MoO$_2$ on Si-precovered Mo(110) (16.9 Si/nm²), 1.12 nm² cell
functional: optB88-vdW//rev-vdW-DF2
remark: the same calculation in rev-vdW-DF2 missed its lab check on clean surfaces
adsorption energy (negative if bound): -4.76 eV

amorphous In-Ga-Zn oxide (In:Ga:Zn = 2:1:1), In atom (bonded to 5 O; 2.64 Å from the defect) at an O vacancy holding one H (charge -1; as H on metal; the missing O was bonded to 1 In, 1 Ga and 1 Zn; nearest metals In at 2.2 Å, In at 2.6 Å, Ga at 3.3 Å, Zn at 3.6 Å and Ga at 3.8 Å)
functional: HSE06 on r2SCAN geometries
remark: such values missed their lab check, which had only other elements; a learned potential made the glass; it may ionize in a larger cell; metals trap two of the electrons, and in HSE06 such forms are almost never as stable as charge +1; includes a lasting rearrangement of the glass
quadrupole coupling C_Q of ¹¹⁵In: -261 MHz

aqueous oxidation of the Si-Si bond of Si(OSiH3)3-SiH3 (a cluster model of silicon under its native oxide) by peracetic acid, 3 further explicit waters, etchant at 1 mol/L, multistep oxidation
functional: ωB97M-V/SMD//B3LYP-D4
remark: this method missed its lab check
gas-phase electronic part of the Gibbs energy barrier at 25 °C: 46.8 kJ/mol
continuum solvation part of the Gibbs energy barrier at 25 °C: -30.3 kJ/mol
zero-point part of the Gibbs energy barrier at 25 °C: 2.8 kJ/mol
thermal enthalpy part of the Gibbs energy barrier at 25 °C: -4.4 kJ/mol
entropic (-TΔS) part of the Gibbs energy barrier at 25 °C: 70.6 kJ/mol

amorphous-phase Zn$_2$SiO$_4$, reaction Zn-O + H2O → Zn-OH + H-O of one molecule with one Zn-O bond, at one 1.93 Å bond picked for a low transition state, with the attacked Zn bonded to 4 O, and the leaving O to 1 Si and 2 Zn at angles of 107° and 117° to the bond
functional: r2SCAN on r2SCAN+rVV10 geometries
remark: barely checked against measurements; a learned potential made the glass; other bonds change too; probably about 0.2 eV too low, to judge by coupled cluster on molecules; the search is unsure in glasses with a metal; includes the molecule's move from another atom, where it may react more easily; the attacked bond doesn't fully break
activation barrier (from the molecule's lowest state beside the bond): 0.26 eV

non-crystalline In–Ga–Zn oxide with [In]:[Ga]:[Zn] = 1:1:2, O atom (bonded to 1 In and 2 Ga; 3.37 Å from the defect) at interstitial H (charge +1; as a hydroxyl; nearest metals Zn at 2.2 Å, Zn at 2.5 Å, In at 2.6 Å, In at 2.8 Å and In at 2.8 Å)
functional: DFT (r2SCAN)
remark: not checked against measurements; a learned potential made the glass; without the cell's charged background, about 0.2 eV higher per unit of positive charge; with the core hole its sign may differ
initial-state O 1s binding-energy shift (relative to its element's mean in the defect-free film): 0.05 eV
initial-state O 1s binding-energy shift (relative to the same atom without the defect): 0.10 eV

pristine Ru(0001), reaction HfCl4 → HfCl3* + Cl* at a full inhibitor layer of trichloro(propyl)silane (bound by Si(nPr)Cl3 → SiC3H7Cl* + 2 Cl*; 1.3 per nm²), 1.57 nm² cell, gas at 10 Pa
functional: transition-state theory on optB88-vdW//r2SCAN+rVV10
remark: not checked against measurements; a higher saddle may lie on the way; the inhibitors move aside, over an unknown barrier; the product can fall back, so it assumes a further step that takes 1 s; with estimated vibrations
log10 of the net rate per site in s⁻¹, ignoring competing reactions (150 °C): 3.9
log10 of the net rate per site in s⁻¹, ignoring competing reactions (250 °C): 3.5
log10 of the net rate per site in s⁻¹, ignoring competing reactions (350 °C): 3.1

O vacancy in the vicinity of the a-InGaZnO$_4$/a-HfO$_2$ interface, 0.0 Å into the amorphous HfO2 from interface 1, total charge +2, reaction: H in the O vacancy + H on a nearby anion → the vacancy + H2
functional: r2SCAN + transition-state theory with a kT/h prefactor
remark: one path at one site in one model; may include a change elsewhere in the stack; not checked against measurements
log10 of the zero-point-corrected forward rate per second (at 125 °C): -0.6
log10 of the zero-point-corrected forward rate per second (at 400 °C): 5.2

reaction CuCl* → Cu* + Cl* on Al-terminated θ-CuAl2(001) precovered with 3.4 CH3CH(CH2)CH3 per nm², 1.46 nm² cell
functional: optB88-vdW//rev-vdW-DF2
remark: the same calculation in rev-vdW-DF2 missed its lab check on clean surfaces' barriers; the surface itself rearranges; the layer rearranges into a higher form than its reference, and a lower one may exist; no saddle, as the path falls straight to the products
energy of the proposed path's top above the adsorbed reactant: 0.18 eV
energy of the proposed path's top above the separately adsorbed products: 0.85 eV
energy of the proposed path's top relative to the gas-phase reactant: -3.12 eV

gallium zinc oxide (amorphous, 1 Ga per 1 Zn), O atom (neighbours Ga at 1.88 Å (which has 4 O), Ga at 1.91 Å (4 O), Zn at 2.13 Å (4 O), Zn at 2.28 Å (4 O); 2.75 Å from the defect) at interstitial H (charge -1; as H on metal; nearest metals Zn at 1.6 Å, Ga at 2.6 Å, Zn at 2.6 Å, Zn at 3.0 Å and Ga at 3.1 Å)
functional: r2SCAN ΔSCF
remark: not checked against measurements; a learned potential made the glass; usually not the lowest form at this charge; without the cell's charged background, about 0.2 eV higher per unit of positive charge
core-level O 1s binding-energy shift (relative to its element's mean in the defect-free film): -0.15 eV

vacuum-separated Hf$_{0.5}$Zr$_{0.5}$O$_2$ (101) slab containing 12 cation planes and constructed from the non-centrosymmetric orthorhombic structure (space group Pca2_1), polar axis c, Hf and Zr in alternate planes, with 1 × (F⁻ added on the positive face and O replaced by F on the negative face) per 37 Å² cell
functional: PBEsol on r2SCAN+rVV10 geometries
remark: not checked against measurements
surface energy (mean of both faces, relative to the crystal and free HF and H2O at 0 K): 1.00 J/m²
energy relative to the bulk monoclinic (P21/c) phase and free HF and H2O at 0 K: 246.3 meV per cation
energy of the crystal that it was cut from relative to the bulk monoclinic (P21/c) phase: 55.2 meV per cation
energy change from the bare film (per pair of charges put on the faces, taking up HF and giving off H2O, negative if favorable): -4.353 eV
vacuum level at the polarization's positive face minus that at its negative face: -0.31 eV

bare Rh(111) surface, O atom (bonded to Mo, and to Rh of the surface; one of 2 alike) of intact adsorbed MoO2Cl2, coverage 1.01 per nm²
functional: PBEsol ΔSCF on r2SCAN+rVV10 geometries
remark: its lab check passed, but had no case like this; at best metastable, as a reacted form is lower
core-level O 1s binding energy (from the Fermi level, calibrated to one measured line): 530.12 eV

amorphous Al2O3 with 7.2 F per nm², F atom (in F6Mo; bonded to Mo; one of 2 alike) of reacted MoF6 (turned into F6MoO (with O from the slab, on Al)), coverage 0.90 per nm²
functional: HSE06 ΔSCF on r2SCAN+rVV10 geometries
remark: not checked against measurements; one small patch, and a learned potential made the glass; the surface is metastable, as it has a lower form; other products may be lower; less sure, as electrons probably drifted into a level that the hole pulls down
core-level F 1s binding-energy shift (relative to F bonded to Mo in gaseous MoF6): -1.06 eV

aqueous cleavage of the Si-N bond of Si(SiH3)(NH2)2-NHSiH3 (a cluster model of silicon-rich nitride) by water (helped by H3PO4), 3 further explicit waters, etchant at 1 mol/L, associative path
functional: ωB97M-V/SMD//B3LYP-D4
remark: this method missed its lab check; probably overstates the barrier, as another protonated group would leave first; ωB97M-V's Si-N barriers are far below those from measured etch rates
Gibbs energy barrier at 25 °C (largest rise from the reactants or any minimum reached first, even off the path): 62.1 kJ/mol
log10 of the Eyring rate per bond in s⁻¹ (25 °C, 1 mol/L of etchant): 1.9

α-cristobalite SiO2(101) with 4.9 single silanols per nm², N atom (in C9H17N2O3Zr; bonded to 2 C and Zr; accepting an H bond from O; one of 2 alike) of the adsorbed product of the step O-Zr(C5H5)(NMe2)2* + O3 → O-Zr(C5H5)(NMe2)(NMeCH2-OOOH)* (earlier: ZrCp(NMe2)3 binds at O-H and loses NMe2 as HNMe2), coverage 0.61 per nm²
functional: PBEsol ΔSCF on r2SCAN+rVV10 geometries
remark: its lab check passed, but had no case like this; the product may have lower forms
core-level N 1s binding energy (from the vacuum level of the adsorbate-free surface, calibrated to one measured line): 403.86 eV

indium zinc oxide (amorphous, 1 In per 5 Zn), Zn atom (bonded to 4 O; 3.92 Å from the defect) at an O vacancy holding two H (charge +2; as one H on metal and a hydroxyl; the missing O was bonded to 3 In; nearest metals In at 2.1 Å, In at 2.2 Å, In at 2.9 Å, Zn at 3.5 Å and In at 3.6 Å)
functional: LAK on r2SCAN geometries
remark: such values missed their lab check; a learned potential made the glass
quadrupole coupling C_Q of ⁶⁷Zn: 25.4 MHz

Ta(001)/Pca2_1-Hf$_{0.5}$Zr$_{0.5}$O$_2$(001)/Ta(001) junction in short circuit, 8 cation planes thick, ordered alloy, bcc Ta strained to fit the film, abrupt single-domain model, polarization counted from cubic fluorite, planes counted from the interface that the polarization points away from
functional: r2SCAN+rVV10
remark: not checked against measurements
density of states at the Fermi level in cation plane 1: 0.16 per eV per cation
density of states at the Fermi level in cation plane 2: 0.010 per eV per cation
density of states at the Fermi level in cation plane 3: 0.00071 per eV per cation
density of states at the Fermi level in cation plane 4: 6.3e-05 per eV per cation
density of states at the Fermi level in cation plane 5: 9.3e-05 per eV per cation
density of states at the Fermi level in cation plane 6: 0.00099 per eV per cation